First-principles data

formula & space group & case & method & remark & result \\
\hline
rhombohedral Bi$_{2}$S$_{2}$Se & R$\bar{3}$m, No. 166 & - & rVV10 & - & volume 28 Å³ per atom \\
tetragonal Y$_{2}$CuZnAs$_{2}$O$_{2}$ & P$\bar{4}$m2, No. 115 & Ag incorporated on the Zn sublattice, substitution level 1/4 & r²SCAN & doubtful & substitution energy 1.1 eV \\
tetragonal Ru$_{2}$CoAl$_{3}$ intermetallic & P4/mmm, No. 123 & - & rSCAN & - & density of states within about 0.4 eV of the Fermi level 0.631 states/eV per atom \\
orthorhombic AuAg$_{4}$In intermetallic & Cmmm, No. 65 & - & SevenNet-0 (machine-learned potential) & - & volume 19 Å³ per atom \\
TiIr8 & I4/mmm & (110) surface, 23.0 Å film & OFR2 & - & work function 5.2 eV \\
HfNiCuIn & P-3m1 & - & HSE & - & density of states within about 0.4 eV of the Fermi level 0.395 states/eV per atom \\
α-LiNbWO$_{6}$ & - & - & optB88-vdW & - & calculated smallest direct gap 2.415 eV \\
SrMg4AgZn2 & R-3m & Cd substituting for Ag, 1 in 4 & PET-MAD-S 1.6 (machine-learned potential) & - & substitution energy 0.2 eV \\
TiVNi2Si2Ge2 & Fmmm & - & AM05 & doubtful: it includes the strain energy of another functional's geometry & energy of mixing from TiVNi2Si4 and TiVNi2Ge4 in the I4/mmm structure 19.61 meV/atom \\
monoclinic V$_{6}$SiC$_{3}$ & P2$_{1}$/m, No. 11 & neutral vanadium antisite on the Si site, vs. pure elements, 40 atoms/cell & r²SCAN & - & formation energy 2.3 eV \\
triclinic Sc$_{5}$GeSe$_{5}$ & P$\bar{1}$, No. 2 & neutral Se vacancy (site 1 of 3), 33-atom supercell & HSEsol & - & density of states within about 0.4 eV of the Fermi level 0.319 states/eV per atom \\
trigonal Au$_{3}$In$_{3}$BiSb$_{2}$ (gold indium bismuth antimonide) & P3m1, No. 156 & Pt incorporated on the Au sublattice (next to 4 In and 4 Sb), substitution level 1/12 & GGA-PBEsol & doubtful & substitution energy -0.9 eV \\
monoclinic SnZr$_{2}$MoS$_{8}$ (tin zirconium molybdenum sulfide) & C2/m, No. 12 & neutral interstitial Zr, 24-atom supercell & mBEEF & - & density of states within about 0.4 eV of the Fermi level 0.404 states/eV per atom \\
orthorhombic CaZn intermetallic & Cmcm, No. 63 & neutral Ca vacancy, 24-atom supercell & r²SCAN & - & mean outward shift of the defect site's first shell of neighbours 0.075 Å; largest shift of a host atom 0.223 Å \\
kesterite-type Cu$_{2}$ZnGeTe$_{4}$ & - & - & DFT-LDA & - & calculated widest gap near the Fermi level 0.406 eV; calculated gap between filled and empty levels 0.000 eV \\
tetragonal Y$_{4}$CNO$_{2}$ & I4/mmm, No. 139 & neutral Y vacancy (next to 1 C, 1 N and 4 O), vs. pure elements, 32 atoms/cell & GGA-PBEsol & - & formation energy 3.0 eV \\